Relaxed structures from a DFT study of Be on Al's site next to Zr on Al's site in AlN (P63mc)

They can include metastable forms, forms that only their symmetry keeps from distorting, and reference structures, such as a clean host or a free molecule. Many lattices were held, and may come from another functional. Learned potentials proposed many of the starting structures, and made any amorphous part.

A supercell with the defect (34 Al, 1 Be, 36 N and 1 Zr atoms, charge +1, net moment 1 μB), relaxed in r2SCAN:
72
Lattice="-7.7678 -2.6908 -4.9789 7.7678 2.6908 -4.9789 4.6607 -8.0725 4.9789" pbc="T T T"
N -1.583 -0.89 -8.084
N 1.546 -0.896 -7.97
Al -0.063 -1.826 -7.53
N -1.58 -4.513 -5.577
N 1.545 -4.454 -5.567
N 4.676 -4.506 -5.578
N 3.219 -1.861 -5.616
N -3.081 -1.76 -5.577
N -0.217 -1.844 -5.626
N 4.642 0.89 -5.562
Be -1.639 -0.903 -5.418
Zr 1.491 -0.898 -5.063
Al 1.549 -6.255 -4.978
Al 4.662 -6.28 -4.977
Al -0.061 -3.617 -4.984
Al 3.137 -3.633 -4.976
Al -3.084 -3.549 -4.989
Al 4.716 -0.905 -4.973
Al 6.201 1.803 -4.991
N -4.66 -6.295 -3.089
N -1.555 -6.278 -3.085
N 1.552 -6.277 -3.084
N 4.637 -6.269 -3.091
N 7.776 -6.264 -3.093
N -3.093 -3.582 -3.093
N 0.006 -3.587 -3.083
N 3.106 -3.578 -3.08
N 6.21 -3.597 -3.086
N 4.658 -0.901 -3.079
N 7.762 -0.923 -3.087
N 1.552 -0.897 -2.987
N -1.546 -0.9 -2.816
Al -3.1 -7.175 -2.495
Al -0.002 -7.167 -2.49
Al 3.097 -7.179 -2.493
Al 6.206 -7.117 -2.547
Al -4.62 -4.513 -2.54
Al -1.549 -4.491 -2.493
Al 1.56 -4.493 -2.491
Al 4.657 -4.482 -2.491
Al 7.772 -4.472 -2.495
Al -3.156 -1.818 -2.486
Al 6.21 -1.812 -2.489
Al 9.319 -1.793 -2.493
Al 4.643 0.897 -2.496
Al 0.027 -1.844 -2.412
Al 3.135 -1.805 -2.445
N 3.112 -7.264 -0.583
N 0.002 -7.174 -0.599
N 6.209 -7.016 -0.647
N -1.529 -4.493 -0.598
N 1.569 -4.505 -0.596
N 4.64 -4.478 -0.597
N 7.776 -4.451 -0.597
N 10.871 -4.472 -0.591
N 3.109 -1.779 -0.552
N -1.544 -9.868 -0.55
N 0.011 -1.807 -0.528
Al 0.037 -8.954 -0.007
Al -1.544 -6.289 -0.006
Al 1.57 -6.317 -0.01
Al 4.603 -6.255 -0.007
Al 7.786 -6.215 0.005
Al 0.019 -3.626 0.007
Al 3.103 -3.588 -0.002
Al 6.198 -3.598 -0.004
Al 1.563 -0.891 0.039
N 1.555 -6.272 1.891
N 4.666 -6.28 1.892
N 7.751 -6.276 1.896
Al 3.104 -7.12 2.491
Al 6.21 -7.146 2.539

A supercell with the defect (34 Al, 1 Be, 36 N and 1 Zr atoms, charge +1, net moment 1 μB), relaxed in HSE06:
72
Lattice="-7.7678 -2.6908 -4.9789 7.7678 2.6908 -4.9789 4.6607 -8.0725 4.9789" pbc="T T T"
N -1.583 -0.89 -8.082
N 1.546 -0.896 -7.968
Al -0.063 -1.826 -7.53
N -1.58 -4.513 -5.576
N 1.544 -4.454 -5.567
N 4.676 -4.505 -5.578
N 3.213 -1.858 -5.613
N -3.078 -1.759 -5.577
N -0.214 -1.84 -5.623
N 4.643 0.891 -5.561
Be -1.638 -0.903 -5.433
Zr 1.49 -0.897 -5.067
Al 1.55 -6.255 -4.978
Al 4.662 -6.28 -4.977
Al -0.062 -3.616 -4.985
Al 3.137 -3.633 -4.976
Al -3.084 -3.548 -4.991
Al 4.715 -0.905 -4.972
Al 6.201 1.803 -4.989
N -4.66 -6.295 -3.089
N -1.555 -6.279 -3.085
N 1.552 -6.277 -3.083
N 4.637 -6.269 -3.09
N 7.776 -6.264 -3.093
N -3.094 -3.583 -3.093
N 0.006 -3.588 -3.083
N 3.106 -3.578 -3.08
N 6.21 -3.597 -3.086
N 4.659 -0.901 -3.079
N 7.762 -0.923 -3.087
N 1.552 -0.897 -2.997
N -1.546 -0.901 -2.811
Al -3.1 -7.174 -2.496
Al -0.002 -7.167 -2.49
Al 3.097 -7.178 -2.493
Al 6.206 -7.116 -2.546
Al -4.62 -4.514 -2.54
Al -1.549 -4.491 -2.493
Al 1.56 -4.494 -2.492
Al 4.657 -4.482 -2.491
Al 7.772 -4.472 -2.495
Al -3.16 -1.821 -2.483
Al 6.21 -1.812 -2.489
Al 9.319 -1.793 -2.493
Al 4.642 0.897 -2.496
Al 0.032 -1.846 -2.411
Al 3.135 -1.805 -2.446
N 3.112 -7.267 -0.583
N 0.002 -7.173 -0.598
N 6.209 -7.021 -0.644
N -1.529 -4.493 -0.598
N 1.569 -4.505 -0.596
N 4.639 -4.479 -0.596
N 7.776 -4.451 -0.597
N 10.871 -4.473 -0.59
N 3.108 -1.778 -0.553
N -1.544 -9.869 -0.55
N 0.011 -1.806 -0.528
Al 0.038 -8.955 -0.009
Al -1.544 -6.289 -0.006
Al 1.571 -6.318 -0.012
Al 4.602 -6.255 -0.008
Al 7.786 -6.216 0.006
Al 0.02 -3.626 0.007
Al 3.103 -3.588 -0.003
Al 6.198 -3.598 -0.004
Al 1.563 -0.891 0.04
N 1.555 -6.272 1.891
N 4.665 -6.28 1.892
N 7.751 -6.276 1.897
Al 3.104 -7.116 2.495
Al 6.21 -7.146 2.538

A supercell with the defect (34 Al, 1 Be, 36 N and 1 Zr atoms, charge +1, net moment 1 μB), relaxed in PBEsol:
72
Lattice="-7.7678 -2.6908 -4.9789 7.7678 2.6908 -4.9789 4.6607 -8.0725 4.9789" pbc="T T T"
N -1.582 -0.89 -8.091
N 1.544 -0.897 -7.968
Al -0.066 -1.822 -7.524
N -1.58 -4.514 -5.577
N 1.545 -4.454 -5.566
N 4.676 -4.505 -5.577
N 3.213 -1.857 -5.612
N -3.075 -1.757 -5.561
N -0.218 -1.839 -5.614
N 4.644 0.891 -5.57
Be -1.633 -0.903 -5.342
Zr 1.491 -0.897 -5.065
Al 1.551 -6.256 -4.98
Al 4.661 -6.282 -4.98
Al -3.084 -3.552 -4.988
Al -0.059 -3.617 -4.983
Al 3.135 -3.632 -4.975
Al 4.715 -0.902 -4.974
Al 6.203 1.802 -5.001
N -4.661 -6.295 -3.088
N -1.555 -6.28 -3.084
N 1.555 -6.279 -3.083
N 4.634 -6.272 -3.089
N 7.773 -6.263 -3.092
N -3.094 -3.585 -3.092
N 0.006 -3.591 -3.082
N 3.106 -3.577 -3.079
N 6.209 -3.597 -3.086
N 4.659 -0.897 -3.077
N 7.762 -0.92 -3.086
N 1.554 -0.895 -3
N -1.548 -0.899 -2.867
Al -3.101 -7.175 -2.495
Al -0.001 -7.168 -2.491
Al 3.098 -7.187 -2.485
Al 6.205 -7.119 -2.546
Al -4.622 -4.512 -2.539
Al -1.55 -4.491 -2.493
Al 1.56 -4.493 -2.492
Al 4.656 -4.483 -2.492
Al 7.77 -4.472 -2.495
Al -3.147 -1.813 -2.502
Al 6.21 -1.811 -2.49
Al 9.319 -1.793 -2.492
Al 4.652 0.901 -2.486
Al 0.016 -1.837 -2.431
Al 3.133 -1.803 -2.448
N -1.543 -9.87 -0.55
N 3.112 -7.27 -0.567
N 0.001 -7.173 -0.599
N 6.209 -7.02 -0.643
N -1.53 -4.494 -0.597
N 1.57 -4.506 -0.596
N 4.64 -4.479 -0.597
N 7.776 -4.451 -0.596
N 10.871 -4.474 -0.6
N 3.108 -1.778 -0.552
N 0.011 -1.806 -0.538
Al 0.034 -8.954 -0.006
Al -1.546 -6.288 -0.006
Al 1.568 -6.315 -0.009
Al 4.605 -6.255 -0.004
Al 7.79 -6.218 0.004
Al 0.019 -3.624 0.003
Al 3.102 -3.588 -0.003
Al 6.199 -3.6 -0.004
Al 1.56 -0.892 0.039
N 1.552 -6.27 1.891
N 4.668 -6.278 1.893
N 7.757 -6.277 1.899
Al 3.103 -7.131 2.474
Al 6.212 -7.147 2.535

A supercell with the defect (34 Al, 1 Be, 36 N and 1 Zr atoms, charge +1, net moment 1 μB), relaxed in RPBE:
72
Lattice="-7.7678 -2.6908 -4.9789 7.7678 2.6908 -4.9789 4.6607 -8.0725 4.9789" pbc="T T T"
N -1.583 -0.889 -8.089
N 1.543 -0.898 -7.968
Al -0.066 -1.823 -7.524
N -1.581 -4.515 -5.577
N 1.545 -4.453 -5.566
N 4.676 -4.506 -5.577
N 3.217 -1.859 -5.614
N -3.075 -1.756 -5.56
N -0.223 -1.84 -5.612
N 4.644 0.891 -5.571
Be -1.635 -0.903 -5.355
Zr 1.491 -0.897 -5.061
Al 1.552 -6.256 -4.98
Al 4.66 -6.282 -4.979
Al -3.084 -3.551 -4.989
Al -0.06 -3.618 -4.983
Al 3.136 -3.633 -4.975
Al 4.716 -0.902 -4.974
Al 6.202 1.802 -4.999
N -4.661 -6.296 -3.088
N -1.555 -6.28 -3.084
N 1.555 -6.279 -3.082
N 4.633 -6.272 -3.089
N 7.774 -6.262 -3.092
N -3.093 -3.585 -3.093
N 0.006 -3.59 -3.083
N 3.106 -3.576 -3.079
N 6.209 -3.597 -3.086
N 4.659 -0.897 -3.077
N 7.762 -0.921 -3.085
N 1.553 -0.895 -2.99
N -1.547 -0.899 -2.871
Al -3.101 -7.176 -2.495
Al -0.001 -7.168 -2.491
Al 3.097 -7.186 -2.483
Al 6.205 -7.119 -2.548
Al -4.621 -4.512 -2.541
Al -1.549 -4.491 -2.494
Al 1.56 -4.493 -2.493
Al 4.656 -4.483 -2.492
Al 7.771 -4.472 -2.495
Al -3.148 -1.814 -2.502
Al 6.209 -1.811 -2.491
Al 9.319 -1.793 -2.492
Al 4.65 0.901 -2.485
Al 0.017 -1.839 -2.427
Al 3.134 -1.803 -2.445
N 3.112 -7.273 -0.565
N 0.002 -7.173 -0.599
N 6.21 -7.016 -0.645
N -1.529 -4.494 -0.597
N 1.57 -4.506 -0.596
N 4.639 -4.479 -0.597
N 7.777 -4.45 -0.596
N 10.87 -4.475 -0.601
N 3.108 -1.778 -0.55
N -1.543 -9.869 -0.548
N 0.01 -1.806 -0.535
Al 0.034 -8.953 -0.007
Al -1.545 -6.288 -0.006
Al 1.569 -6.316 -0.01
Al 4.604 -6.254 -0.005
Al 7.79 -6.217 0.004
Al 0.02 -3.624 0.004
Al 3.102 -3.588 -0.003
Al 6.198 -3.6 -0.004
Al 1.56 -0.892 0.039
N 1.552 -6.27 1.891
N 4.669 -6.279 1.892
N 7.756 -6.277 1.899
Al 3.103 -7.129 2.473
Al 6.212 -7.146 2.538
